Within RPBE//rev-vdW-DF2, the surface reaction MoCl5* + B* ⟶ MoCl4* + BCl* on the Mo(321) slab (remark: the barrier may be far too high, as the path may not begin at the reactant's lowest pose; further bonds break past the saddle) is found to have an activation barrier from the separately adsorbed reactants of 1.02 eV.

the surface reaction CHC(CF3)O* + O* ⟶ CC(CF3)O* + OH* on the Rh(211) slab was studied in optB88-vdW//rev-vdW-DF2 (remark: the same calculation in rev-vdW-DF2 missed its lab check), where its activation barrier from the separately adsorbed reactants equals 0.84 eV.

the surface reaction CH2C(C)CH2* + O* ⟶ CH2C(C)CH* + OH* on the Ru(10-15) slab was studied in RPBE//rev-vdW-DF2, where its activation barrier from the separately adsorbed reactants equals 2.14 eV.

the reaction Ir(EtCp)(CO)2* + O* → Ir(EtCp)(CO)* + CO2* on Ir(111) was studied in rev-vdW-DF2 (remark: this method missed its lab check; only an estimate, as no saddle converged), where its activation barrier from the separately adsorbed reactants equals 0.64 eV.

the reaction CHCHC(CHC)CHC* + O* → CCHC(CHC)CHC* + OH* on Ni(111) was studied in r2SCAN+rVV10//rev-vdW-DF2 (remark: the same calculation in rev-vdW-DF2 missed its lab check), where its activation barrier from the separately adsorbed reactants equals 1.26 eV.

the elementary step Al(CH3CH(CH2)CH3)3Cl* + Ir(CO)3* → Al(CH3CH(CH2)CH3)2Cl* + Ir(CH3CH(CH2)CH3)(CO)3* on the mixed Al/Ir termination of IrAl(110) was studied in rev-vdW-DF2 (remark: this method missed its lab check; a bond is so stretched that an adsorbate may be little more than its pieces; the barrier may be far too high, as the path may not begin at the reactant's lowest pose; the path may not begin at the reactant's pose), where its activation barrier from the separately adsorbed reactants equals 1.40 eV.

Within r2SCAN+rVV10//rev-vdW-DF2, the surface reaction Ti(CH3)Cl3* + AlH3* → Ti(CH3)Cl2* + AlH3Cl* on the Al-terminated γ-TiAl(110) surface (remark: the same calculation in rev-vdW-DF2 missed its lab check; the slab's lower magnetic state isn't used) is found to have an activation barrier from the separately adsorbed reactants of 1.29 eV.